sphalerite ZnTe, In dopant on a Zn site (In_Zn), charge +1
functional: GGA-PBEsol
nearest-neighbor In–Te distance (4 Te atoms): 2.78 Å
In–Te bond-stretching stiffness for each of the 4 Te atoms closest to In: 5.0 eV/Å²